DFT results

Compound & Space group & Theory & Result \\
\hline
Sb$_{10}$Se$_3$ & R$\bar{3}$m, No. 166 & HSE06+D3 & total magnetic moment per atom 0.0 μ_B/atom \\
CrFe$_3$B$_2$ & Fmm2, No. 42 & r2SCAN meta-GGA & compression modulus 235 GPa \\